[GAM] InAlAsSb (space group Pmmn), (100) surface, 22.5 Å film: work function = 3.92 eV
[DFT-r2SCAN] Ca-Cu-Bi compound CaCuBi, (110) slab, ~9 Å thick: CBM depth below vacuum = 3.14 eV
[DFT-PBEsol] hafnium selenide Hf4Se (space group I-42d, no. 122), (100)-oriented surface, 4.1 Å thin film: work function = 3.24 eV
[DFT-r2SCAN] scheelite CaWO4, Hf at the Ca position, Hf doping level: 10%: net spin magnetization integrated over the cell = 2 μB
[vdW-DF-C09] ordered CdS0.75Se0.25 (space group P-4m2, no. 115), In at the Cd position (next to 2 S and 2 Se), site fraction 1/16: substitutional energy = 0.68 eV
[SCAN+rVV10] In-Ga-Sn compound In9Ga2Sn (space group Pmmm, no. 47), neutral In vacancy defect (site 6 of 6), 24-atom simulation cell, with respect to the elemental phases (remark: doubtful: it includes the strain energy of another functional's geometry): formation enthalpy = 0.04 eV
[DFT-PBEsol] Ag2SnSbTe4 (space group P2/m), neutral Ag vacancy (site 1 of 2), 32-atom cell, from the pure elements: formation enthalpy = 0.15 eV
[DFT-r2SCAN] delafossite ScCuO2 (space group R-3m, no. 166), Bi at the Cu position, site fraction 1/7: net spin magnetization integrated over the cell = 2 μB